First-principles data

An O atom (bonded to 1 In and 2 Ga; 3.73 Å from the defect) at interstitial H (charge -1; as a hydroxyl; nearest metals Ga at 2.4 Å, Zn at 2.5 Å, Ga at 2.7 Å, In at 2.9 Å and Zn at 3.0 Å) in low-density a-InGaZnO4 (ρ = 5.53 g/cm³) was studied in HSE06 on r2SCAN geometries (remark: such values missed their lab check; a learned potential made the glass; metals trap two of the electrons, and in HSE06 such forms are almost never as stable as charge +1; includes a lasting rearrangement of the glass), where its nuclear quadrupole coupling constant C_Q of ¹⁷O equals 4.19 MHz.